Within HSE06 hybrid DFT, hexagonal Zr<sub>3</sub>AlC<sub>2</sub> [P6<sub>3</sub>/mmc] (in the unit cell of Ti<sub>3</sub>AlC<sub>2</sub>) is found to have a DOS within ~0.4 eV of E<sub>F</sub> of 0.258 states/eV per atom. tetragonal HfZrRu<sub>2</sub>Sb<sub>2</sub> [P-4m2] was studied in r2SCAN meta-GGA (remark: without LO-TO splitting), where its highest-frequency Γ mode without LO–TO splitting equals 202 cm^-1. Nb2W3C2N3 [P-6m2] was studied in DFT-LDA, where its atomic volume equals 10.4 Å^3/atom. tetragonal LiCuSc<sub>2</sub>S<sub>4</sub> [I-42m] was studied in DFT-LDA, where its computed direct gap E<sub>g</sub>,dir equals 1.731 eV. tetragonal Ba<sub>2</sub>TlVO<sub>6</sub> [I4/m] was studied in DFT (PBEsol), where its static dielectric constant ε<sub>0</sub> equals 90.3. Within optB88-vdW, Ba2AuP [R3m] is found to have a formation energy per atom of -0.97 eV per atom. Zr2Pt2GaSb [I-42d] was studied in PET-OMat-S (machine-learned potential), where its atomic volume equals 21.0 Å^3/atom. Within DFT (PBEsol), monoclinic BaCaAs<sub>12</sub> [Pm] is found to have a DOS within ~0.4 eV of E<sub>F</sub> of 0.362 states/eV per atom, a Hill-averaged shear modulus G<sub>H</sub> of 6.79 GPa, a Young's modulus E in the Hill approximation of 19.26 GPa, an isotropic Poisson ratio (VRH) of 0.419, a v<sub>L</sub> (polycrystal) of 2.980 km/s and a transverse sound velocity v<sub>t</sub> of the polycrystalline aggregate of 1.115 km/s.